Computed values

Fe$_{2}$Co$_{3}$Ni$_{3}$ [#99] was studied in LAK, where its net moment equals 1.66 μB/atom.

Within rev-vdW-DF2, MoVTe$_{2}$Se$_{2}$ [#156] (+1.5% biaxial strain parallel to (0001), zero out-of-plane strain) is found to have a net moment of 0.13 μB/atom.

In experiments on CrCo2Al (Fm-3m), the saturation moment per atom is 0.375 μB (L2_1, polycrystal, annealed 1200 K, 24 h). Within DFT (PBE), L21 CrCo$_{2}$Al is found to have a net moment of 0.75 μB/atom.

As measured, SrRuO3 (Pnma) has a saturation moment per atom of 0.32 μB. Within DFT (PBEsol), cubic perovskite SrRuO$_{3}$ is found to have a net moment of 0.32 μB/atom.

Within DFT (PBEsol), a 2D slab of RuCrCl$_{6}$ is found to have a net moment of 0.50 μB/atom.

cubic PrO$_{2}$ was studied in DFT (r2SCAN), where its net moment equals 0.33 μB/atom.

Experiment gives BiFeO3 (perovskite) a saturation moment per atom of 0.01 μB (in a saturating field, 5 K, weak ferromagnetism of canted antiferromagnet, epitaxial film, SQUID magnetometry). rhombohedral BiFeO$_{3}$ ([0001] axis strained uniaxially by +3%) was studied in DFT (r2SCAN) (remark: not the ground state), where its net moment equals 1.00 μB/atom.

Within DFT (r2SCAN), Ni$_{2}$Ti$_{4}$O$_{9}$F$_{2}$ [#12] is found to have a net moment of 0.23 μB/atom.

NbV$_{2}$O$_{6}$ [#164] (at the lattice parameters of NbZr$_{2}$O$_{6}$) was studied in PBE+U, where its net moment equals 0.34 μB/atom.

Within PW91, MnFeIn$_{4}$O$_{8}$ [#216] (+2% biaxial strain parallel to (001), zero out-of-plane strain) (remark: not the ground state) is found to have a net moment of 0.65 μB/atom.

Within DFT (r2SCAN), BaNi$_{2}$As$_{2}$O$_{8}$ [#148] is found to have a net moment of 0.00 μB/atom.

Within PBE+U, 6H-Ba$_{3}$Cr$_{2}$MoO$_{9}$ is found to have a net moment of 0.00 μB/atom.